{"compound": "CHCH(CH)O* → CHCHO* + CH* on Rh(100)", "method": "optB88-vdW//rev-vdW-DF2", "remark": "the same calculation in rev-vdW-DF2 missed its lab check", "Ea from the adsorbed reactant [eV]": 0.51}
{"compound": "the reaction Al(C2H5)2F* → Al(C2H5)F* + C2H5* on Al-terminated Ni2Al3(10-11)", "method": "rev-vdW-DF2", "remark": "this method missed its lab check", "Ea from the adsorbed reactant [eV]": 0.28, "saddle-point energy with respect to the gaseous reactant [eV]": -1.61}
{"compound": "CH3CH(CH3)OH* dissociation to CH3C(CH3)OH* + H* on CH2CHCHCH2/Mo(110) with 1.8 CH2CHCHCH2 species/nm²", "system": "in-plane cell area 1.12 nm²", "method": "optB88-vdW//rev-vdW-DF2", "remark": "the same calculation in rev-vdW-DF2 missed its lab check on clean surfaces' barriers; the layer has a lower arrangement that the search missed", "Ea from the adsorbed reactant [eV]": 0.97, "coverage-induced shift of the transition-state energy from its clean-surface value, both relative to the gas phase [eV]": 0.22}
{"compound": "dissociation of adsorbed Hf(NH3)I3 into adsorbed Hf(NH3)I2 and I on the Hf/N-terminated HfN(100) surface", "method": "optB88-vdW//rev-vdW-DF2", "remark": "the same calculation in rev-vdW-DF2 missed its lab check", "Ea from the adsorbed reactant [eV]": 0.17}